Calculated properties

crystal; space group; case; theory; result
CuPdZrMg; F-43m; (110) surface, 9.1 Å slab; mBEEF; density of states within about 0.2 eV of the Fermi level 0.722 states/eV per atom
Mo3TiC2N2; P3m1; neutral Ti antisite on the Mo site (Ti_Mo) (site 1 of 3), 32-atom simulation cell; r²SCAN; "mean outward shift of the defect site's first shell of neighbours 0.016 Å; largest shift of a host atom 0.066 Å"